compound  symmetry  system  method  remark  result
bare Ru(0001) slab  -  (cyclopentadienyl)tris(dimethylamido)hafnium adsorbed on a full inhibitor layer of ethanol (bound by EtOH → C2H5O* + ½ H2; 5.7 per nm²), less one molecule per cell,, at a gas pressure of 10 Pa, in a 1.57 nm² simulation cell  transition-state theory on optB88-vdW//r²SCAN+rVV10  not checked against measurements; with estimated vibrations  log10(equilibrium coverage) of the molecularly adsorbed species at 250 °C, as a fraction of sites and with reactions neglected -7.8
hydroxylated m-HfO₂(-111) with 2.3 terminal and 2.3 bridging OH groups per nm²  -  band of the rock of CH3 bonded to O (6 modes per cell) at the reacting site after the step O-H* + Hf(OMe)4 → O-Hf(OMe)3* + MeOH, cell area 1.3 nm²  r²SCAN+rVV10  not checked against measurements; the product may have lower forms  surface-normal component of the infrared intensity per cell 77 km/mol
nickel monoaluminide  Pm-3m, cubic  P interstitial migration, P2 pressure of 1 bar, dilute limit assumed, compound phases excluded  PBEsol + harmonic transition-state theory on rescaled r²SCAN geometries and vibrations  not checked against measurements  log₁₀ of the permeability Φ (atoms m⁻¹ s⁻¹) at 100 °C -21.9; log₁₀ of the permeability Φ (atoms m⁻¹ s⁻¹) at 400 °C -4.2; log₁₀ of the permeability Φ (atoms m⁻¹ s⁻¹) at 800 °C 3.9
amorphous gallium-zinc oxide (2:1 Ga:Zn)  -  O atom (of a hydroxyl; neighbours Ga at 1.90 Å (which has 4 O), Zn at 1.99 Å (4 O), Zn at 2.19 Å (4 O); H at 1.005 Å; 1.01 Å from the defect) at interstitial H (charge -1; as a hydroxyl; nearest metals Ga at 2.4 Å, Zn at 2.4 Å, Ga at 2.7 Å, Ga at 2.9 Å and Ga at 2.9 Å)  r²SCAN ΔSCF  a learned potential made the glass; metals trap two of the electrons, and in HSE06 such forms are almost never as stable as charge +1; includes a lasting rearrangement of the glass; without the cell's charged background, about 0.2 eV higher per unit of positive charge  O 1s chemical shift in binding energy, referenced to the average of all O sites in the defect-free film 1.53 eV
N_O defect in amorphous InGaZnO₄  -  fourfold oxygen site, bonds of 1.92, 1.95 and 2.22 Å to Zn and 2.09 Å to In before defect formation  HISS  a learned potential made the glass; not checked against measurements, and a related check on crystals missed; one site in one model  reaction energy ΔE for V_O (charge 0) + ½N₂ → filled site (charge -1) with E_F at the conduction band minimum (negative if favourable) 0.20 eV; reaction energy ΔE for V_O (charge +2) + ½N₂ → filled site (charge -1) with E_F at the conduction band minimum (negative if favourable) -0.89 eV
CoSi₂(111) without adsorbates, its outer trilayer consisting of one Co plane between two Si planes  -  surface Co atom (bonded to 7 Si, and to C of the adsorbate; 0.3 Å below the adsorbate-free surface's top heavy atom) beside reacted W(CO)6 (split into C5O5W (on Co and Si) and CO (on Co)), coverage = 0.91/nm2  PBEsol ΔSCF on r²SCAN+rVV10 geometries  its lab check passed, but had no case like this; other products may be lower  XPS chemical shift of Co 2p3/2 from the substrate component 0.50 eV
quartz (silica)  P3₂21, trigonal  Fe_{Si} defect, lowest formation energy configuration for each q  DFT-HSE06  the supercell may bias an open shell's anisotropy; not checked against measurements  lowest principal value of the elastic dipole tensor for q = -1, E_F = E_VBM (positive = expansive) 0.6 eV; second-largest principal value of the elastic dipole tensor P_ij at q = -1 with the Fermi level at the valence band edge (positive sign for expansion) 1.7 eV; maximum eigenvalue of the elastic dipole tensor P_ij for q = -1 and E_F = E_VBM (positive = expansive) 6.2 eV
germanium  Fd-3m, cubic  recoiling Ge atom, primary knock-on atom with 4 bonds to germanium, 0 K simulation cell of 144 atoms, launched roughly 3° off [110] and 37° from head-on toward a bonded neighbor, launch line passing 0.2 Å from the germanium atom 4.0 Å ahead  r²SCAN molecular dynamics  not checked against measurements  threshold displacement energy for any permanent damage 31.1 eV; TDE for Frenkel pair production (PKA or any other atom) 31.1 eV
gaseous Ir(allyl)2⁺  -  cation of: bis(allyl)iridium  ωB97M-V//ωB97X-D3(BJ)  -  multiplicity of the most stable spin state 1
gaseous WCp(CO)2  -  name: dicarbonyl(cyclopentadienyl)tungsten  ωB97X-D3(BJ)  a ground state's spin is unsure  ZPE 2.777 eV
hafnon (hafnium silicate)  -  Alᵢ defect  G0W0 from r²SCAN + r²SCAN relaxation energies  a lower state may be missing; the guest may have taken a host atom's site; the carriers may be the host's own; a charge may not be stable; the host's gap may be too narrow; the carriers probably lie mostly on the host's atoms; not converged with the cell's size; not checked against measurements  (-/3-) level relative to the valence band maximum 7.17 eV
the gas-phase dissociative electron attachment e⁻ + GeCl3Br → GeCl2Br + Cl⁻  -  -  ωB97M-V//ωB97X-D3(BJ)  not checked against measurements  thermodynamic threshold (T = 0 K) 0.14 eV
the reaction cyclo[C(CH2CH3)(SiI2)CHCHCHCH]* → cyclo[C(CH2CH3)(SiI)CHCHCHCH]* + I* on Ni-terminated δ-Ni2Si(100) (axes b < a < c)  -  -  harmonic transition-state theory on optB88-vdW//rev-vdW-DF2  the same calculation in rev-vdW-DF2 missed its lab check on barriers  log10 of the rate constant of the forward reaction in s⁻¹ at 200 °C 10.4; log10 of the rate constant of the forward reaction in s⁻¹ at 300 °C 10.7; log10 of the rate constant of the forward reaction in s⁻¹ at 400 °C 10.9; 300 °C reverse rate constant per site at unit coverages, log10(k/s⁻¹) 6.6
unmodified copper (111)  -  ordered monolayer of the phosphonic acid C12H24F3O3P (R-PO(OH)2 → RPO3H* + ½ H2, R = 12,12,12-trifluorododecyl), Γ = 3.04 molecules nm⁻², 1/cell  optB88-vdW on rev-vdW-DF2 geometries  not checked against measurements; noisy by about 0.05 eV  φ (uncoated substrate) 5.10 eV
amorphous InGaZnO₄ capped with amorphous SiO₂ (model no. 2)  -  mean line of the regular O atoms inside the amorphous SiO2 in a stack  PBEsol ΔSCF on HSE06 geometries  one small model of the interface; includes this model's interface dipole  O 1s BE shift (reference: mean peak position inside the amorphous InGaZnO₄ film) 1.73 eV
the aqueous cleavage of the Si-C bond of Si(OH)3-CH2NH2 (a cluster model of a low-k film, as made or after a plasma) by acid hydrolysis with H3O⁺  -  3 further explicit waters, etchant at 1 mol/L, associative path  r²SCAN-D4/SMD//B3LYP-D4  this method missed its lab check  relative Gibbs energy of the pre-reactive complex (25 °C, separated reactants as zero) -46.6 kJ/mol; ΔG‡(TS1) vs. separated reactants (Si–O formation, 25 °C) -3.8 kJ/mol; free energy ΔG of the reaction intermediate referenced to infinitely separated reactants (adduct, 25 °C) -5.4 kJ/mol; relative Gibbs energy of TS2 at 25 °C (Si-C cleavage and 2 H transfers, separated reactants = 0) 105.1 kJ/mol; Gibbs free energy change from the separated reactants to the product complex at 25 °C -157.8 kJ/mol
amorphous indium-zinc oxide (1:5 In:Zn)  -  Zn atom (bonded to 3 O and 1 H; to 4 O without the defect; 1.98 Å from the defect) at an O vacancy holding two H (charge 0; as two H on metals; the missing O was bonded to 1 In and 3 Zn; nearest metals Zn at 2.0 Å, Zn at 2.1 Å, In at 2.4 Å, Zn at 2.6 Å and Zn at 2.6 Å)  HSE06 on r²SCAN geometries  such values missed their lab check; a learned potential made the glass  ⁶⁷Zn NQCC (C_Q) 40.8 MHz
amorphous Al2O3 with 7.2 OH per nm²  -  isopropoxodimethylaluminium adsorbed on a full inhibitor layer of bis(dimethylamino)dimethylsilane (bound by SiMe2(NMe2)2 + H* → SiC4H12N* + C2H7N; 1.8 per nm²), less one molecule per cell,, 1.11 nm² cell, gas at 10 Pa  transition-state theory on optB88-vdW//r²SCAN+rVV10  not checked against measurements; one patch of a glass that a learned potential made; the slab has a lower form; with estimated vibrations  log10(equilibrium coverage) of the molecularly adsorbed species at 250 °C, as a fraction of sites and with reactions neglected 0.0
IrH(CO)₃* dissociation to Ir(CO)₃* + H* on the IrAl(110) surface exposing both Al and Ir  -  -  optB88-vdW//rev-vdW-DF2  the same calculation in rev-vdW-DF2 missed its lab check  reaction barrier measured from the adsorbed reactant 0.05 eV
Si-Si bond hydrolysis (Si cluster model: Si(OH)₃-SiH₃, assisting base: ethylenediamine, solvent: water)  -  3 additional explicit H₂O, etchant at 1 mol L⁻¹, alternative pathway (associative) rather than the lowest found  ωB97M-V/SMD//B3LYP-D4  this method missed its lab check  free energy of activation ΔG_act (25 °C, max. rise from reactants or any prior minimum) 51.3 kJ/mol
the reaction PF3* → PF2* + F* on Si-terminated tetragonal MoSi2(112)  -  -  RPBE//rev-vdW-DF2  -  transition-state energy referenced to the vapour-phase reactant 0.33 eV
amorphous In-Ga-Zn-O (In:Ga:Zn = 2:1:1)  -  O atom (bonded to 4 In; 3.12 Å from the defect) at an O vacancy (charge 0; the missing O was bonded to 2 In and 1 Ga; nearest metals In at 1.6 Å, In at 1.8 Å, In at 2.7 Å, Ga at 2.8 Å and Ga at 3.4 Å)  HSE06 on r²SCAN geometries  such values missed their lab check; a learned potential made the glass  ¹⁷O NMR quadrupolar coupling parameter C_Q 1.88 MHz
CpH adsorbed on bare Mo(110)  -  non-dissociative adsorption, θ = 0.89 nm⁻²  rev-vdW-DF2  the same calculation in r2SCAN+rVV10 missed its lab check  E_slab+ads − E_slab − E_ads,free -2.53 eV
rutile (110) TiO₂/HfO₂ SL  -  space group Pm, 1 then 3 cation planes repeated, no applied stress  r²SCAN+rVV10  not checked against measurements  calculated energy gap 3.0 eV